| compound | space group | case | theory | remark | result |
|---|---|---|---|---|---|
| gas-phase reaction BMe2(CH2tBu) → BMe2 + CH2tBu | - | - | a collision-limit estimate on r2SCAN-D4//PBE0-D3(BJ) | not checked against measurements | upper-bound log10 k(p→∞) at 200 °C, with k in s⁻¹ -21.3; upper-bound log10 k(p→∞) at 300 °C, with k in s⁻¹ -14.0; upper-bound log10 k(p→∞) at 400 °C, with k in s⁻¹ -8.8 |
| bare W(110) substrate | - | ordered monolayer of the alkyne C12H5F17 (R-C≡CH → RCC* + ½ H2, R = 1H,1H,2H,2H-perfluorodecyl), molecules packed at 3.54 per nm², 1 to a cell | rev-vdW-DF2 | this kind of calculation missed its lab check; such tilts were far too large | tail-group tilt (from surface normal) 29 degrees |
| amorphous Al2O3 with 7.2 OH per nm² | - | WCl5 adsorbed on a full inhibitor layer of aniline (bound by aniline + OH* → C6H6N* + H2O; 4.5 per nm²), less one molecule per cell,, 1.11 nm² cell | r2SCAN+rVV10 | not checked against measurements; one patch of a glass that a learned potential made; the slab has a lower form | energy of molecular adsorption, with negative values meaning bound -0.68 eV |
| second transition state in the aqueous cleavage of the Si-N bond of Si(NH2)2(OH)-NH2 (a cluster model of silicon nitride) by HF with H3O⁺ | - | 3 further explicit waters, etchant at 1 mol/L, its parts already together, associative path; at this point: Si-N breaks | B3LYP-D4/C-PCM | - | silicon–nitrogen separation along the bond to the leaving group 2.928 Å; magnitude of the imaginary vibrational frequency 125 cm⁻¹ |
| isolated neutral Ni–Zr atom pair | - | lowest electronic state found, head-on collision, vs. center-of-mass energy | scalar-relativistic LDA | not checked against measurements | minimum internuclear distance at a collision energy of 1000 eV 0.598 Å; minimum internuclear distance at a collision energy of 3000 eV 0.4179 Å |
| Rh | Fm3̄m, no. 225 | (111) cleavage through a layer of substitutional Si on Rh sites, 4.0 Si atoms/nm² (1 per 4 primitive surface cells), charge-neutral supercell, cleaved between atomic layers 2.19 Å apart | r²SCAN | not checked against measurements | relaxed work of separation W_sep (both surfaces combined) 4.25 J m-2 |
| O(2×2)/Ru(0001) surface with hcp-site O at 1/4 ML coverage | - | C atom (bonded to 2 H, C and Ru) of intact adsorbed (2,4-dimethylpentadienyl)(ethylcyclopentadienyl)ruthenium, 0.99 nm⁻² coverage | RPBE ΔSCF on r2SCAN+rVV10 geometries | not checked against measurements | core-level C 1s binding-energy shift (relative to C bonded to 2 H, C and Ru in gaseous Ru(EtCp)(dmpd), after adding the adsorbate-free surface's work function) -0.05 eV |
| zinc-blende SiGe | F-43m | N on Si's site, an ordered alloy, net spin 0 μB at charge +1 and 1 μB at charge 0 | DD-r2SCAN | such values missed their lab check | luminescence band width at 0 K for capture of an electron by the defect with charge +1 0.08 eV; luminescence band width at 0 K for capture of a hole by the defect with charge 0 0.08 eV |
| SiO₂ on (110) silicon | - | Si atom (bonded to 1 H at 1.65 Å and 4 Si at 2.34 to 2.53 Å; bonded to the added H; 4.5 Å into the Si from the interface) at interstitial H (charge -1; 4.5 Å into the Si from the interface) in a stack | HSE06 ΔSCF | atoms' shifts narrowly missed their lab check; one small model of the interface; the frozen core made Si's shifts 12% too large in test molecules | Si 2p core-level shift relative to the mean binding energy inside defect-free Si -0.40 eV |
| the reaction MoBr3* → MoBr2* + Br* on Si-terminated Mo3Si(110) | - | - | harmonic transition-state theory on optB88-vdW//rev-vdW-DF2 | the same calculation in rev-vdW-DF2 missed its lab check on barriers | log10(k1/s⁻¹), forward step, T = 200 °C 10.8; log10(k1/s⁻¹), forward step, T = 300 °C 11.1; log10(k1/s⁻¹), forward step, T = 400 °C 11.3; lg(k_rev/s⁻¹) at 300 °C, site-normalised, unit coverages 11.2 |
| GeO2 on Ge(110) | - | Ge atom (bonded to 1 O at 1.79 Å and 3 Ge at 2.45 to 2.46 Å; 0.9 Å into the Ge from the interface) in a stack | HSE06 | one small model of the interface | ground-state IAO charge of Ge 0.41 e |
| Hf(OEt)4 adsorbed on TiN(111), with a full layer of O in the places of the next N, and H on one O in three | - | molecularly adsorbed at 0.62 per nm² | r2SCAN+rVV10 | an idealized termination; at best metastable, as a reacted form is lower in r2SCAN+rVV10 | shortest interfacial Hf-O bond, adsorbate Hf to substrate O 2.17 Å; O-H(surf)···O hydrogen bond length (shortest, H···O) 1.42 Å; largest Hf-O bond length change upon adsorption 0.096 Å; largest C-O bond length change upon adsorption 0.028 Å |
| the gas-phase reaction GaH2I → GaHI + H | - | - | a collision-limit estimate on PBE0-D3(BJ) | not checked against measurements | upper-bound log10 k(p→∞) at 200 °C, with k in s⁻¹ -16.9; upper-bound log10 k(p→∞) at 300 °C, with k in s⁻¹ -11.0; upper-bound log10 k(p→∞) at 400 °C, with k in s⁻¹ -6.9 |
| non-crystalline In–Ga–Zn oxide with [In]:[Ga]:[Zn] = 4:1:1 | - | In atom (with a share of the trapped electrons; neighbours O at 2.12, 2.16, 2.21 and 2.24 Å; nearest metal Ga at 2.77 Å; 2.04 Å from the defect) at an O vacancy (charge 0; the missing O was bonded to 2 In, 1 Ga and 1 Zn; nearest metals Ga at 1.3 Å, In at 2.0 Å, In at 2.4 Å, Zn at 2.5 Å and In at 3.5 Å) | r2SCAN ΔSCF | not checked against measurements; a learned potential made the glass | In 3d XPS binding energy shift vs. the mean over In atoms in the defect-free film -0.35 eV |
| Ga vacancy near the interface of Al2O3 on GaN(0001) | - | 6.1 Å deep in GaN from interface 1, the Ga-polar (0001) face of GaN in contact with Al₂O₃, 4-fold N coordinated | HSE06 | one site in one model; the defect moves or rebonds away from this site | integrated spin density in charge state +4 1 Bohr magnetons; shortest distance between N atoms on opposite sides of the vacancy, charge state +4 1.42 Å; maximum Hirshfeld spin moment on a single atom (N), charge state +4 0.41 Bohr magnetons |
| (Zn, Si)-codoped w-AlN with Zn on 8.33% and Si on 8.33% of cation sites | - | (0001) growth plane, 0% biaxial strain, disorder represented by a single quasi-random Al₄₀Zn₄Si₄N₄₈ supercell | PBEsol | the same calculation in r2SCAN+rVV10 missed its lab check | ε∞ (E ⊥ c) 4.70; high-frequency dielectric constant parallel to the c axis 4.96 |